{"formula": "pre-reaction complex of the gas-phase protolysis TaI5 + CH3CH2OH → Ta(CH3CH2O)I4 + HI", "case": "spin singlet", "xc": "ωB97X-D3(BJ)", "H-I distance (bond that the reaction forms) [Å]": 2.85, "H-I Mayer bond order (bond that the reaction forms)": 0.00}